{"compound": "O-site vacancy in amorphous quaternary In–Ga–Zn–O, In:Ga:Zn = 2:1:1", "system": "number of atoms: 171, sample index: 2", "method": "HISS + transition-state theory with r2SCAN prefactors", "remark": "a learned potential made the glass; not checked against measurements; corrected for the glass's own relaxation", "base-10 logarithm of the defect diffusivity in cm²/s at 100 °C in the +2 charge state": -13.7, "base-10 logarithm of the defect diffusivity in cm²/s at 200 °C in the +2 charge state": -11.1, "base-10 logarithm of the defect diffusivity in cm²/s at 300 °C in the +2 charge state": -9.5, "base-10 logarithm of the defect diffusivity in cm²/s at 400 °C in the +2 charge state": -8.5}
{"compound": "hydroxylated α-cristobalite SiO₂(101) (single silanols, 4.9 OH/nm²)", "system": "C atom (in C12H31MoN4; bonded to 3 H and C; C-C 1.53 Å; one of 3 alike) of the adsorbed product of the step O-H* + Mo(NtBu)2(NMe2)2 → O-Mo(NtBu)(NHtBu)(NMe2)2*, adsorption density 0.61 nm⁻²", "method": "r2SCAN on r2SCAN+rVV10 geometries", "remark": "the product may have lower forms", "Bader effective charge of carbon in the ground state [e]": 0.04, "final-state partial charge on C from Bader analysis, including the charge of the core hole [e]": -1.08, "ΔN_Bader of the adsorbate (core-hole state minus ground state, overestimates charge transfer)": 0.08, "spread of initial-state C 1s binding-energy shifts over like sites (maximum minus minimum) [eV]": 0.20}
{"compound": "amorphous Al2O3 with 7.2 F per nm²", "system": "reaction MoOCl4 → MoOCl3* + Cl*, 1.11 nm² cell", "method": "r2SCAN+rVV10", "remark": "one patch of a glass that a learned potential made; the slab has a lower form", "length of the Mo-F bond created by the reaction, measured in the product [angstrom]": 2.07, "length of the Cl-Al bond created by the reaction, measured in the product [angstrom]": 2.24}
{"compound": "aqueous cleavage of the Si-O bond of Si(C3H7)(OH)2-OSiH3 (a cluster model of a low-k film or a silane's monolayer) by water", "system": "in neat water with 3 additional explicit waters, associative route", "method": "PBE0-D3(BJ)/SMD//B3LYP-D4", "remark": "this method missed its lab check; in ωB97M-V/SMD it lies below a neighboring minimum, so is no barrier from that side", "Gibbs free energy of the first transition state (Si-O bond formation and 2 H transfers) relative to the separated reactants at 25 °C [kJ mol⁻¹]": 97.3}
{"compound": "bare monoclinic ZrO2(-111)", "system": "N atom (bonded to 2 C, and to Zr of the surface) of intact adsorbed pyridine, coverage 0.75 per nm²", "method": "HSE06 ΔSCF on r2SCAN+rVV10 geometries", "remark": "not checked against measurements", "core-level N 1s binding-energy shift (relative to N bonded to 2 C in gaseous pyridine) [eV]": 0.63}
{"compound": "bare Cu(111)", "system": "ordered monolayer of C6H6O (R-OH → RO* + ½ H2, R = phenyl), 3.64 molecules per nm², 1 per cell", "method": "rev-vdW-DF2", "remark": "this kind of calculation missed its lab check; such changes were mostly too negative", "work-function modification Δϕ due to the coating [eV]": -0.56}
{"compound": "alpha-germanium", "system": "H interstitial next to a substitutional Si impurity, at the measured lattice, charge -1, C3v symmetry, local vibrational mode: the 2nd highest of 3, a bend or wag of H across its bond to Si, 2-fold degenerate", "method": "r2SCAN", "remark": "the cell may be too small", "Δω_harm (H→D at the defect) [cm^-1]": -234.3, "harmonic H/D frequency ratio with the defect's H replaced by D": 1.401}
{"compound": "the gas-phase dissociation WCl5(SMe)⁻ → WCl4(SMe)⁻ + Cl", "method": "ωB97M-V//ωB97X-D3(BJ)", "remark": "not checked against measurements; far from the other functionals", "dissociation energy at 0 K [eV]": 2.58}
{"compound": "monoclinic HfO2", "space_group": "P21/c", "system": "N on O's site, on the O site with 3 Hf neighbours at a mean 2.08 Å, net spin 1 μB at charge +4 and 0 μB at charge +3, in a metastable form at charge +4", "method": "DD-r2SCAN", "remark": "it has rearranged away from the named sites; one charge is never the lowest (negative U); such values missed their lab check", "0 K emission peak width (FWHM) for capture of a CBM electron by the +4 charge state [eV]": 0.59}
{"compound": "HZO", "space_group": "Pc", "system": "Al-for-Hf substitution next to an Al-for-Hf substitution, polar orthorhombic, layer-by-layer Hf/Zr ordering on (001), defect charge -2", "method": "r2SCAN", "remark": "such values missed their lab check", "O 1s binding energy shift relative to defect-free bulk in the initial-state approximation (single atom 1.0 Å from the defect centre) [eV]": -0.70, "O 1s binding energy shift relative to defect-free bulk in the initial-state approximation (single atom 1.7 Å from the defect centre) [eV]": -1.22, "initial-state ΔEB(O 1s), defective minus perfect crystal, for a single atom 2.4 Å from the defect centre (lower signed value of 2 site types there) [eV]": -0.59, "initial-state chemical shift of the oxygen 1s binding energy, referenced to the perfect lattice, for the atom with the higher value of 2 distinct kinds lying 2.4 Å from the centre of the defect [eV]": -0.51, "O 1s binding energy shift relative to defect-free bulk in the initial-state approximation (single atom 2.7 Å from the defect centre) [eV]": -0.37, "initial-state ΔEB(O 1s), defective minus perfect crystal, for a single atom 2.8 Å from the defect centre (lower signed value of 2 site types there) [eV]": -0.45}
{"compound": "amorphous In-Zn oxide (In:Zn = 1:1)", "system": "O atom (bonded to 4 Zn; 2.94 Å from the defect) at an O vacancy (charge +2; the missing O was bonded to 2 In and 1 Zn; nearest metals In at 2.0 Å, In at 2.1 Å, Zn at 2.8 Å, Zn at 3.3 Å and Zn at 3.5 Å)", "method": "LAK on r2SCAN geometries", "remark": "such values missed their lab check; a learned potential made the glass", "C_Q (e²qQ/h) of ¹⁷O [MHz]": 2.54}
{"compound": "the reaction CHCHCHCCH* → CHCHCCH* + CH* on Ni/Si-terminated NiSi(010) (axes b < a < c)", "method": "RPBE//rev-vdW-DF2", "activation energy from the adsorbed reactant [eV]": 1.50}